DFT results

When rhombohedral Cd<sub>5</sub>ZnSSe<sub>5</sub> (R3) is calculated with r2SCAN, the volume is 27 Å3/atom.
When cubic ZrOsIrAl (F-43m) is calculated with PBEsol, the ΔH<sub>f</sub> is -0.7 eV/atom.